Computed values

## Co2Pt3Si10 (I4/mmm, #139)
SevenNet-l3i5 (machine-learned potential) results
remark: without LO-TO splitting
highest optical phonon frequency at Γ: 391 cm^-1

## Ba2ScTaO6 (P4/mmm)
SevenNet-l3i5 (machine-learned potential) results
remark: without LO-TO splitting
highest optical phonon frequency at Γ: 716 cm^-1

## CdHgAsCl (R3m, #160)
PET-MAD-S 1.6 (machine-learned potential) results
remark: without LO-TO splitting
highest optical phonon frequency at Γ: 212 cm^-1

## ordered Mg0.5Zn0.5O (R-3m, #166), uniaxial strain ε = -1% along [11-20]
rigid-ion Morse (force field) results
remark: without LO-TO splitting
highest optical phonon frequency at Γ: 712 cm^-1